DFT results

Calculations on tetragonal Ge₄Se₃SnTe₂ in I4mm, No. 107 (-1% (110) biaxial strain) with r2SCAN meta-GGA yield a m_h* (harmonic average over directions) of 0.091 m_e, an E_strain of 2.219 meV/atom and a half-trace of the in-plane stress tensor (compression negative) of -1.264 GPa.
With r2SCAN+D3(BJ), we obtain for monoclinic C₆H₆N₂O₄S in Cc, No. 9 (+1.5% [001]/[010] shear strain) a theoretical direct band gap of 2.923 eV.
With MACE-MPA-0 (machine-learned potential), we obtain for tetragonal Lu₂NbO₈V in I-4m2, No. 119 (remark: without LO-TO splitting) an ω_max(Γ) of 892 cm^-1.
Calculations on monoclinic S₂Se₂SnW in C2/m, No. 12 with rVV10 yield a ΔH_f of -0.37 eV atom⁻¹.
With r2SCAN meta-GGA, we obtain for La4RhAg3 in Pmm2 (-0.75% biaxial strain in the (100) plane) an atomic volume of 27.5 Å³ per atom.
Calculations on orthorhombic AsFe₄La₂N₂P in Amm2, No. 38 (without spin polarization) with DFT (PBEsol) yield a DOS near E_F (about ±0.4 eV) of 0.759 states/eV per atom and a total energy with respect to the ferromagnetically initialised solution of 0.12 meV per Fe atom.
Calculations on tetragonal CaHg₄Sr₅ in P4/mmm, No. 123 with PET-OMat-S (machine-learned potential) yield a G_H of 14.11 GPa, a Young's modulus (Voigt–Reuss–Hill average) of 34.87 GPa, a C11 of 45.02 GPa, a C12 of 12.51 GPa, a C13 of 12.82 GPa and a C33 of 33.54 GPa.
With r2SCAN meta-GGA, we obtain for NaAu5Zn in I-4m2 (on the lattice of SrAu5Zn) an average distance from each atom to its closest neighbor of 2.825 Å and a ⟨d⟩ from the Na site to its 12 NNs of 3.250 Å.
Calculations on Cs2Cu2HfSe4 in C2 with MACE-MPA-0+D3(BJ) (machine-learned potential) yield a v_t (polycrystal) of 1.533 km/s and a Debye temperature from elastic wave velocities of 167.0 K.
With r2SCAN+rVV10, we obtain for monoclinic I₆MnRu in C2/m, No. 12 a net spin moment of 0.81 μB/atom.
Calculations on monoclinic FeLaO₆PbSn in Pc, No. 7 with r2SCAN meta-GGA (remark: not the ground state) yield an atomic volume of 12.9 Å³ per atom.
Calculations on monoclinic Ag₂SSe₃SiZn in Cc, No. 9 with r2SCANh yield a theoretical band gap of 1.40 eV.
Calculations on monoclinic F₈GeSr₂ in C2/m, No. 12 with r2SCAN meta-GGA yield a unit-cell edge length a of 9.863 Å, a unit-cell edge length b of 7.471 Å, a cell length c of 4.681 Å, a mass density of 4.086 g/cm³, an average distance from each atom to its closest neighbor of 2.021 Å and an interaxial angle β in the conventional cell of 109.6 °.
With HSE06 hybrid DFT, we obtain for MgNiGe2 in Cmcm a DOS near E_F (about ±0.2 eV) of 0.217 states/eV per atom.
With v2-sregTM, we obtain for orthorhombic AsBiGaLa in C222₁, No. 20 a theoretical band gap of 0.00 eV.
Calculations on tetragonal Co₃Ni in I4/mmm, No. 139 with MS-B86bl yield a net spin moment of 1.50 μB/atom.